Simulation summary

Compound  Space group  Case  Functional  Remark  Result
free pair of neutral niobium and silver atoms  -  lowest-lying state found, central collision (b = 0), energy in the centre-of-mass frame  scalar-relativistic Hartree-Fock  not checked against measurements  distance of closest approach (at 1 eV) 2.331 Å; distance of closest approach (at 3 eV) 2.093 Å; distance of closest approach (at 10 eV) 1.767 Å; distance of closest approach (at 30 eV) 1.460 Å; distance of closest approach (at 100 eV) 1.162 Å; distance of closest approach (at 300 eV) 0.922 Å
Al adatom on Al-terminated L12 Al3Lu(110)  -  most stable bulk-truncated termination  PBEsol + transition-state theory with r²SCAN vibrations  the same calculation in r2SCAN missed its lab check on pure metals' adatoms; this ideal face wouldn't be stable in equilibrium  log10 of the defect's own diffusion coefficient in cm²/s at 300 °C (across [001]) -8.0
transition structure for the gas-phase conversion of MoOCl4 and HOSiH2OSiH2OH into MoO(OSiH2OSiH2OH)Cl3 and HCl  -  singlet path; path: proton relay through the neighboring OH; second reactant: a molecular model of a pair of neighbouring silanols; surface modeled: silica  ωB97X-D3(BJ)  -  magnitude of the imaginary frequency 290 cm-1; total Hirshfeld charge on the first reactant's atoms -0.15 e
Mo(110) with adsorbed CH3NCH2  -  -  r²SCAN+rVV10//rev-vdW-DF2  the same calculation in rev-vdW-DF2 missed its lab check on binding energies  harmonic free energy of adsorption at 10 Pa (200 °C) -1.61 eV; harmonic free energy of adsorption at 10 Pa (300 °C) -1.34 eV; harmonic free energy of adsorption at 10 Pa (400 °C) -1.07 eV
elementary step CH3* + * → CH2* + H* on θ-CuAl2(001) with Al termination  -  -  r²SCAN+rVV10//rev-vdW-DF2  the same calculation in rev-vdW-DF2 missed its lab check  activation barrier from the adsorbed reactant 1.42 eV
amorphous In-Ga-O with In:Ga = 1:5  -  O atom (bonded to 1 In and 2 Ga; 2.67 Å from the defect) at an O vacancy (charge 0; the missing O was bonded to 4 Ga; nearest metals Ga at 1.3 Å, Ga at 1.6 Å, Ga at 2.3 Å, Ga at 2.3 Å and Ga at 3.4 Å)  LAK on r²SCAN geometries  such values missed their lab check; a learned potential made the glass  quadrupole coupling C_Q of ¹⁷O 4.20 MHz
clean Pt(111)  -  one impact of a neutral 6.8 eV Xe atom, incidence angle 45° from the surface normal, impact parameters 1.59 and 1.69 Å to two top-layer Pt atoms, slab at 0 K, at peak force on the projectile  RPBE on r²SCAN geometries  not checked against measurements; one trajectory, not a mean  potential energy (relative to the slab at rest and the projectile far away) 3.22 eV
cyclo[CH(SiI3)CHCHCHCH] adsorbed on MoSi2(112), tetragonal polymorph, Si-terminated  -  -  rev-vdW-DF2  -  zero-point energy change on adsorption 0.02 eV; net Bader charge on the adsorbate -1.07 e; work function change on adsorption (one adsorbate per 1.24 nm²) -0.20 eV; highest harmonic wavenumber of the adsorbate 3111 cm-1
the reaction cyclo[CCCHCHCHCH]* → cyclo[CCCCHCHCH]* + H* on Al-terminated Al3Ti(110)  -  -  RPBE//rev-vdW-DF2  not checked against measurements  reaction energy (each species adsorbed separately) 0.68 eV
α-quartz germanium dioxide  -  substitutional arsenic impurity at the oxygen site (As_O)  HSE06  not checked against measurements  highest stable charge 5 e; lowest stable charge -1 e
a-Si3N4 surface at coverages of 4.3 nm⁻² for NH2 and 4.3 nm⁻² for NH  -  etch step (*N)3Si(OH) + H2O(g) → (*N)2Si(OH)2 + *NH (H2O breaking the Si-N back bond, with a neighbouring group of the surface as the proton's relay), site: Si, initial bonds: O 1.65 Å, N 1.74 Å, N 1.75 Å, N 1.77 Å, bond broken: 1.75 Å, cell area: 1.16 nm²  transition-state theory on rev-vdW-DF2//r²SCAN+rVV10  r2SCAN+rVV10 missed its lab check on barriers; its edge-sharing tetrahedra may be unusually reactive; one patch of a glass that a learned potential made; one site of one small amorphous model; the surface is metastable, as it has a lower form  log10 of the rate of crossing the barrier in s⁻¹ (from the gas at 1 Torr, per free site, 25 °C) -25.4; log10 of the rate of crossing the barrier in s⁻¹ (from the gas at 1 Torr, per free site, 250 °C) -13.7; log10 of the rate of crossing the barrier in s⁻¹ (from the gas at 1 Torr, per free site, 600 °C) -7.4; log10 of the rate constant of crossing the barrier in s⁻¹ (from the adsorbed state, 25 °C) -22.8; log10 of the rate constant of crossing the barrier in s⁻¹ (from the adsorbed state, 250 °C) -7.8; log10 of the rate constant of crossing the barrier in s⁻¹ (from the adsorbed state, 600 °C) 0.2
oxygen vacancy in amorphous In–Zn–O (In:Zn = 1:2)  -  -  HSE06  a learned potential made the glass; probably too shallow; leaves out levels buried in the valence band; some of its traps are shallow in r2SCAN, and may ionise in a larger cell  standard deviation over sites of the filled Kohn-Sham defect level (charge 0) 0.38 eV
SiO2(101) (α-cristobalite, 4.9 Si–CH3 nm⁻²)  -  surface C atom (bonded to 3 H, and to O of the adsorbate; 1.4 Å above the adsorbate-free surface's top heavy atom) beside reacted O3 (turned into CH3O3 (with CH3 from the slab, on Si)), surface coverage 0.61 nm⁻²  PBEsol ΔSCF on r²SCAN+rVV10 geometries  its lab check passed, but had no case like this; other products may be lower  core-level C 1s binding energy (from the vacuum level of the adsorbate-free surface, calibrated to one measured line) 291.61 eV
titanium nitride  -  oxygen–vacancy pair moving on the nitrogen sublattice, path: the lowest for long-range travel  RPBE  a rival form or path lies close; not checked against measurements  lowest principal value of the saddle's elastic dipole less the ground state's orientation average (positive if it expands the crystal) 5.6 eV; middle principal value of the saddle's elastic dipole less the ground state's orientation average (positive if it expands the crystal) 8.0 eV; highest principal value of the saddle's elastic dipole less the ground state's orientation average (positive if it expands the crystal) 18.0 eV
MoS2 (monolayer)  -  one impact of a neutral 25 eV Xe atom, incident along the normal, on a line that passes 1.44 Å from S at the top and 1.89 Å from S at the top, slab at 0 K, at the moment of the greatest force on the projectile  PBEsol on r²SCAN geometries  not checked against measurements; one trajectory, not a mean  potential energy (relative to the slab at rest and the projectile far away) 8.91 eV
La adatom on the Si-terminated LaSi2(101) surface (ThSi2 structure)  -  bulk-terminated surface  RPBE + transition-state theory with r²SCAN vibrations  the same calculation in r2SCAN missed its lab check on pure metals' adatoms; its lowest form is Si vacancy plus Si adatom plus La adatom; a lower path may exist; a lower form of the defect may exist; another, rearranged cut of this plane is lower; this ideal face wouldn't be stable in equilibrium  log10 of the defect's own diffusion coefficient in cm²/s at 300 °C (across [010]) -21.4
reaction Ti(CH3)(Cp)* → Ti(Cp)* + CH3* on Si-terminated C49-TiSi2(021) (axes a < c < b)  -  -  r²SCAN+rVV10//rev-vdW-DF2  the same calculation in rev-vdW-DF2 missed its lab check  activation barrier from the adsorbed reactant 0.33 eV
cubic boron nitride  F-43m, No. 216  Tl_B at the (111) intrinsic stacking fault, q = 0  r2SCAN  -  Bader charge of Tl (on the site nearest the fault plane) 1.38 e; distance from Tl to its nearest atom (on the site nearest the fault plane) 1.945 Å; Bader charge of Tl (far from the fault) 1.35 e; distance from Tl to its nearest atom (far from the fault) 1.955 Å; relaxation volume (far from the fault) 18.1 Å³
clean Cu(111)  -  (cyclopentadienyl)tris(dimethylamido)hafnium adsorbed on a full inhibitor layer of diethyl sulfide (bound by Et2S → C4H9S* + ½ H2; 2.7 per nm²), less one molecule per cell,, 1.48 nm² surface unit cell  optB88-vdW//r²SCAN+rVV10  not checked against measurements  molecular adsorption energy (negative if bound) -1.17 eV
biaxially strained Cl-covered Si(001)-(2×1), ε = +3.0%  -  reaction Sn (second layer) + Si (top layer) → Sn (top layer) + Si (second layer) (direct exchange between the top two layers; the two bonded atoms swap places directly, with no adatom or vacancy to help), surface cell area 2.51 nm²  RPBE//r²SCAN+rVV10  not checked against measurements  activation barrier 3.07 eV; reverse barrier 3.05 eV
a-Al2O3/a-SiO2 stack  -  Al atom (bonded to 3 O at 1.77 to 1.78 Å and 1 Si at 2.39 Å; 1.6 Å from the defect's centre; 2.0 Å into the amorphous Al2O3 from the interface) at an O vacancy (charge 0; 0.6 Å into the amorphous Al2O3 from the interface) in a stack  r²SCAN ΔSCF on HSE06 geometries  atoms' shifts narrowly missed their lab check; one small model of the interface; the frozen core made Al's shifts 12% off in test molecules  core-level Al 2p binding-energy shift (relative to the mean line inside the amorphous Al2O3 without the defect) -1.02 eV
a-In–Ga–Zn–O with cation ratio In:Ga:Zn = 1:3:2  -  Ga atom (bonded to 4 O; 3.60 Å from the defect) at an O vacancy holding two H (charge 0; as two H on metals; the missing O was bonded to 2 In and 1 Ga; nearest metals In at 1.8 Å, Ga at 1.8 Å, In at 2.3 Å, Ga at 3.1 Å and Ga at 3.2 Å)  r2SCAN  such values missed their lab check; a learned potential made the glass  quadrupole coupling C_Q of ⁷¹Ga -15.7 MHz; field-gradient asymmetry η 0.86
amorphous Ta2O5 surface with an OH density of 4.7 nm⁻²  -  acetylacetone (enol) adsorbed, 1.27 nm² surface unit cell  transition-state theory on optB88-vdW//r²SCAN+rVV10  not checked against measurements; one patch of a glass that a learned potential made; the slab has a lower form  Arrhenius activation energy of molecular desorption (250 °C) 1.36 eV; log10 of the rate constant of molecular desorption in s⁻¹ (150 °C) 2.8; log10 of the rate constant of molecular desorption in s⁻¹ (250 °C) 6.0; log10 of the rate constant of molecular desorption in s⁻¹ (350 °C) 8.0; log10 of the rate constant of molecular desorption in s⁻¹ (450 °C) 9.5
germanium  -  substitutional rhodium (Rh_Ge), at the experimental lattice parameters, charge state -1  r2SCAN  -  Bader charge of Ge (one atom 2.3 Å from the defect's centre, the lower in value of 2 sorts there) 0.10 e; Bader charge of Ge (mean over 2 atoms 2.3 Å from the defect's centre, the higher in value of 2 sorts there) 0.22 e; Bader charge of Ge (one atom 2.4 Å from the defect's centre) 0.03 e; Bader charge of Ge (mean over 4 atoms 3.8 Å from the defect's centre) -0.01 e; Bader charge of Ge (mean over 2 atoms 3.9 Å from the defect's centre) -0.01 e; Bader charge of Ge (mean over 4 atoms 4.1 Å from the defect's centre) -0.01 e
clean a-HfO2  -  etch step (*Br)2(*O)2HfBr2 → the surface without it + HfBr4(g) (HfBr4 leaving; once the site has reacted with 4 HBr), surface unit cell of 1.19 nm²  r²SCAN+rVV10  one patch of a glass that a learned potential made; other bonds change too  zero-point correction to the reaction energy (to the separated products) 0.01 eV
hexagonal tantalum nitride  P-6m2, No. 187  freestanding 0.62-nm-diameter nanowire oriented along the [0001] direction, 8-atom Ta4N4 repeat unit  RPBE on rescaled r²SCAN geometries  partly reconstructed from the ideal cut  largest atomic magnetic moment 0.28 μB; lowest atomic magnetic moment (negative if opposed to the largest) -0.28 μB; net sum of the atomic magnetic moments (per 8-atom cell) 0.00 μB
rocksalt-structured GaN with substitutional Gd at a cation fraction of 8.33%  -  cell and ions relaxed to zero stress, single Ga44Gd4N48 SQS cell  PBEsol  the same calculation in r2SCAN+rVV10 missed its lab check  energy relative to the wurtzite phase 723.7 meV per formula unit
clean W(110)  -  reaction MoOF4 → MoF4* + O*, 1.13 nm² surface unit cell  rev-vdW-DF2//r²SCAN+rVV10  not checked against measurements; a structure isn't fully relaxed  reaction energy (from the separated reactants to the adsorbed products) -4.41 eV
Ni(111) with adsorbed CHC(C)NCHC  -  -  rev-vdW-DF2  -  net Bader charge on the adsorbate -1.14 e; work function change on adsorption (one adsorbate per 0.85 nm²) -0.17 eV; highest harmonic wavenumber of the adsorbate 3000 cm-1
amorphous In-Ga-Zn oxide (In:Ga:Zn = 10:1:1)  -  In atom (bonded to 5 O at 2.09 to 2.23 Å), defect-free, quenched sample 4  r²SCAN with semicore states  such values missed their lab check, which had only other elements; a learned potential made the glass; the sign means little, as η is near 1  quadrupole coupling C_Q of ¹¹⁵In 155 MHz
oxygen vacancy with added hydrogen and fluorine near the interface between amorphous SiO2 and amorphous InGaZnO4 (model 2)  -  1.7 angstroms inside the SiO2 (amorphous) from interface 1  HSE06  one site in one model; includes a wider rearrangement of the stack; the defect moves or rebonds away from this site; not checked against measurements  binding energy (positive if bound) relative to a free H atom and a free F atom (charge +2 before and after) 7.94 eV; binding energy (positive if bound) relative to a free H atom and a free F atom (Fermi level at the VBM of amorphous InGaZnO4) 7.94 eV; binding energy (positive if bound) relative to a free H atom and a free F atom (Fermi level at mid-gap of amorphous InGaZnO4) 7.94 eV
extra H2O (molecular or dissociated to form two hydroxyls) in amorphous In2O3  -  at a site beside a void where it rests at charge 0 as two hydroxyls, with O bonded to In at 2.15 Å, In at 2.17 Å, In at 2.19 Å, and O bonded to In at 2.14 Å, In at 2.17 Å  DD-PBE0  a learned potential made the glass; not checked against measurements, and a related check on crystals missed; one site in one model  energy as two hydroxyls less that as the whole molecule -0.96 eV